First-principles data

Formula & Case & Method & Shortest O-Pd bond length between adsorbate and surface [Å] \\
\hline
atomic oxygen on the bare Pd(111) surface & adsorbate loading of 0.95 per nm² & vdW-DF2 & 2.03 \\